Calculated properties

crystal	space group	case	method	remark	result
NbSe₂H	R3m	-	LDA	-	formation energy -0.9 eV per atom
AlGaN₂	R3m	superlattice with a 2 + 2 repeat	r²SCAN	-	bulk modulus B 205 GPa
LiCuSiS₃	P1	superlattice with a 2 + 2 repeat	PBEsol	-	atomic volume 18 A^3/atom
In₂O	-	2D form	r²SCAN+D4	doubtful	work function 4.2 eV
Ti6MoFe	Pm-3	-	MACE-MPA-0 (machine-learned potential)	-	atomic volume 15 A^3/atom
TiVN2	P-3m1	3 + 3 superlattice	PET-OMat-S (machine-learned potential)	-	formation energy -1.4 eV per atom
WSTe	-	2D form, 2L, parallel, top-layer S over bottom-layer W	PBEsol	doubtful: the gap is so narrow that the bands may be crossed or inverted	theoretical band gap 0.1 eV
MoWN4	P-6m2	1 + 1 superlattice	RPA@r²SCAN	-	formation energy -0.2 eV per atom
YZrNi₂Al	Imm2	-	LDA	-	mean density of states in a window of roughly ±0.4 eV centred on EF 0.937 states/eV per atom
MnCo₃Ga₂	Cmmm	-	PBEsol	-	formation energy -0.2 eV per atom
Ir₂GaGe	P2₁/c	superlattice with a 2 + 2 repeat	r²SCAN	-	mean density of states in a window of roughly ±0.4 eV centred on EF 0.271 states/eV per atom
NiPtO₄	P3̄m1	superlattice with a 4 + 4 repeat	r²SCAN	-	electron effective mass m* 1.18 m_e